Calculated properties

Task: estimate the r2SCAN+rVV10 result for Al1 Ga4 N6 P1 (R3).
Answer: electron effective mass m* 0.50 m₀

Q: What does HSE12s give for Cd1 Mg1 Mn2 Te4 (R3m) (remark: not the ground state)?
A: The electron effective mass m* is 0.14 m₀.

Q: What does optB88-vdW give for trilead tetraoxide (Pbam)?
A: The electron effective mass m* is 0.52 m₀.

Task: estimate the r²SCAN result for O16 Se1 Sr2 Te1 V4 (C2/m) (at 1.5 GPa).
Answer: electron effective mass m* 1.14 m₀